Task: estimate the PBEsol on r2SCAN geometries result for the recoil ejection of HfF from the surface of hydroxylated monoclinic HfO₂(1̄11) (2.3 terminal and 2.3 bridging OH per nm²) with OH replaced by F at 3.1 per nm² (HfF incl. shared ligands, outward surface-normal kick, 6 Hf-O, 1 F-Hf surface bonds, Hf 2.66 Å below the top atom, 1.31 nm² cell, 0 K) (remark: not checked against measurements).
Answer: ΔE for removal of neutral HfF to infinity (all atoms frozen) 20.75 eV

Task: estimate the HSE06 on r2SCAN geometries result for the recoil ejection of GeH from the surface of H/Ge(100)-(2×1) (two H per dimer, one on each atom) (recoil group: whole GeH, direction: outward normal, Ge-Ge bonds to surface: 3, depth of group's Ge below highest atom: 1.45 Å, cell: 1.28 nm², temperature: 0 K) (remark: the same calculation in r2SCAN missed its lab check on differences between elements' cohesive energies).
Answer: ΔE for removal of neutral GeH to infinity (all atoms frozen) 5.93 eV